{"formula": "SbAs₂Se₆", "sg": "C2/c", "xc": "r2SCAN", "near-Fermi-level density of states (DOS, window half-width ≈ 0.4 eV) [states/eV per atom]": 0.273}
{"formula": "Na₂TcI₆", "sg": "R-3", "case": "chlorine atom occupying an iodine lattice site (Cl_I), 1 in 24", "xc": "rVV10", "near-Fermi-level density of states (DOS, window half-width ≈ 0.4 eV) [states/eV per atom]": 0.841}
{"formula": "HfRh6Si4", "sg": "P-6m2", "case": "neutral Rh-on-Si antisite (9-fold site), 33-atom cell", "xc": "TM", "near-Fermi-level density of states (DOS, window half-width ≈ 0.4 eV) [states/eV per atom]": 0.633}
{"formula": "Sr₂PtCuAl₄", "sg": "Pm", "xc": "HSE06", "near-Fermi-level density of states (DOS, window half-width ≈ 0.4 eV) [states/eV per atom]": 0.368}
{"formula": "SnGeSb₃O₁₀", "sg": "C2", "xc": "r2SCAN", "remark": "doubtful: the average over energy may be far from the value at the Fermi level itself, and can even change the other way", "near-Fermi-level density of states (DOS, window half-width ≈ 0.4 eV) [states/eV per atom]": 0.175}
{"formula": "TiV₄W", "sg": "F-43m", "case": "tantalum atom occupying a vanadium lattice site (Ta_V), 1 in 16", "xc": "PBEsol", "near-Fermi-level density of states (DOS, window half-width ≈ 0.4 eV) [states/eV per atom]": 1.251}
{"formula": "Ca₄HfNb₃N₈", "sg": "R-3m", "case": "neutral hydrogen at an interstitial site (Hᵢ), 32-atom cell", "xc": "HISS", "near-Fermi-level density of states (DOS, window half-width ≈ 0.4 eV) [states/eV per atom]": 0.198}
{"formula": "Sr₂FeAlO₆", "sg": "P4/mmm", "case": "neutral strontium vacancy (V_Sr), 40-atom cell", "xc": "r2SCAN", "near-Fermi-level density of states (DOS, window half-width ≈ 0.4 eV) [states/eV per atom]": 0.325, "near-E_F spin polarization [%]": -56.71, "largest local spin magnetic moment μ_spin [μB]": 2.845}
{"formula": "HfSn2S2Te3Se", "sg": "P1", "xc": "r2SCAN+D3(BJ)", "remark": "doubtful: it relaxed to a cell whose proportions differ from the given one's by over 8%", "near-Fermi-level density of states (DOS, window half-width ≈ 0.4 eV) [states/eV per atom]": 0.257, "modulus of rigidity (Hill average) [GPa]": 11.59, "Young's modulus (Voigt–Reuss–Hill average) [GPa]": 29.90, "maximum zone-centre phonon frequency ω_max of the modelled cell [cm-1]": 294.8, "polycrystalline Poisson's ratio ν (Hill average)": 0.289}
{"formula": "CaPd3Bi", "sg": "Imma", "case": "neutral Bi-on-Ca antisite, 30-atom cell", "xc": "HSEsol", "near-Fermi-level density of states (DOS, window half-width ≈ 0.4 eV) [states/eV per atom]": 0.315}
{"formula": "Sr₃CuSn₃", "sg": "P-1", "xc": "optB88-vdW", "near-Fermi-level density of states (DOS, window half-width ≈ 0.4 eV) [states/eV per atom]": 0.364}
{"formula": "LaPd₃In₂", "sg": "P6₃/mmc", "case": "cadmium atom occupying an indium lattice site (Cd_In), 6.25% Cd", "xc": "BEEF-vdW", "near-Fermi-level density of states (DOS, window half-width ≈ 0.4 eV) [states/eV per atom]": 0.530}
{"formula": "Co₂AuSe₄", "sg": "I4₁/amd", "xc": "MS1", "near-Fermi-level density of states (DOS, window half-width ≈ 0.4 eV) [states/eV per atom]": 0.353}
{"formula": "BaPd₈P₂", "sg": "C2/m", "xc": "HSE06", "near-Fermi-level density of states (DOS, window half-width ≈ 0.4 eV) [states/eV per atom]": 0.302}
{"formula": "TaW3S5Se3", "sg": "P1", "case": "neutral S vacancy (site 2 of 5), 24-atom cell", "xc": "rVV10", "remark": "doubtful: the average over energy may be far from the value at the Fermi level itself, and can even change the other way", "near-Fermi-level density of states (DOS, window half-width ≈ 0.4 eV) [states/eV per atom]": 0.182}
{"formula": "Zr₂AuZn", "sg": "P4/mmm", "xc": "PBEsol", "near-Fermi-level density of states (DOS, window half-width ≈ 0.4 eV) [states/eV per atom]": 0.942}
{"formula": "Y₆In₅Ga", "sg": "C2/m", "case": "neutral yttrium vacancy (V_Y) (next to 2 Ga, 6 In and 6 Y), 36-atom cell", "xc": "HSE06", "near-Fermi-level density of states (DOS, window half-width ≈ 0.4 eV) [states/eV per atom]": 0.448}
{"formula": "CaLa₃Se₄", "sg": "Cmmm", "case": "neutral lanthanum vacancy (V_La) (site 2 of 2), 32-atom cell", "xc": "PBEsol", "near-Fermi-level density of states (DOS, window half-width ≈ 0.4 eV) [states/eV per atom]": 0.468}
{"formula": "Hf4Mn", "sg": "I4/m", "case": "neutral Hf vacancy, 25-atom cell", "xc": "WC", "near-Fermi-level density of states (DOS, window half-width ≈ 0.4 eV) [states/eV per atom]": 1.012}
{"formula": "Pt₃ZnSb₂", "sg": "Cmcm", "xc": "optB88-vdW", "near-Fermi-level density of states (DOS, window half-width ≈ 0.4 eV) [states/eV per atom]": 0.387}
{"formula": "Sr3Mg2In9", "sg": "C2/m", "case": "Ag substituting for In (8-fold site), 1 in 18", "xc": "HSE06", "near-Fermi-level density of states (DOS, window half-width ≈ 0.4 eV) [states/eV per atom]": 0.296}
{"formula": "MgNiGa", "sg": "P-62m", "xc": "HSE06", "near-Fermi-level density of states (DOS, window half-width ≈ 0.4 eV) [states/eV per atom]": 0.296}
{"formula": "TaRhNi4", "sg": "F-43m", "xc": "r2SCAN", "near-Fermi-level density of states (DOS, window half-width ≈ 0.4 eV) [states/eV per atom]": 1.033}
{"formula": "Ca2Pd2Si", "sg": "Fdd2", "case": "neutral Pd-on-Ca antisite, 30-atom cell", "xc": "r2SCAN", "near-Fermi-level density of states (DOS, window half-width ≈ 0.4 eV) [states/eV per atom]": 0.322}
{"formula": "HfZrGa2", "sg": "C2", "case": "neutral Ga vacancy (next to 2 Ga, 2 Hf and 5 Zr), 32-atom cell", "xc": "LDA", "near-Fermi-level density of states (DOS, window half-width ≈ 0.4 eV) [states/eV per atom]": 0.696}
{"formula": "Sc₃GaO", "sg": "P6₃/mmc", "case": "indium atom occupying a gallium lattice site (In_Ga), 1 in 6", "xc": "HISS", "near-Fermi-level density of states (DOS, window half-width ≈ 0.4 eV) [states/eV per atom]": 0.635}
{"formula": "BaSr₄Zn", "sg": "P4/mmm", "case": "aluminum atom occupying a zinc lattice site (Al_Zn), 1 in 4", "xc": "BEEF-vdW", "near-Fermi-level density of states (DOS, window half-width ≈ 0.4 eV) [states/eV per atom]": 1.234}
{"formula": "LaNiIn", "sg": "P31m", "case": "Co substituting for Ni (6-fold site), 1 in 9", "xc": "PBEsol", "near-Fermi-level density of states (DOS, window half-width ≈ 0.4 eV) [states/eV per atom]": 0.770}
{"formula": "MgLa2Si2", "sg": "P4/mbm", "xc": "optB86b-vdW", "near-Fermi-level density of states (DOS, window half-width ≈ 0.4 eV) [states/eV per atom]": 0.433}
{"formula": "B11 TiAu", "sg": "P4/nmm", "case": "Mg substituting for Au, 1 in 16", "xc": "HSE06", "near-Fermi-level density of states (DOS, window half-width ≈ 0.4 eV) [states/eV per atom]": 0.383}
{"formula": "CaYPd4Al2", "sg": "P-6m2", "case": "La substituting for Y, 1 in 4", "xc": "TPSS", "near-Fermi-level density of states (DOS, window half-width ≈ 0.4 eV) [states/eV per atom]": 0.510}
{"formula": "MoAl₅", "sg": "C2/c", "xc": "r2SCAN-L", "near-Fermi-level density of states (DOS, window half-width ≈ 0.4 eV) [states/eV per atom]": 0.263}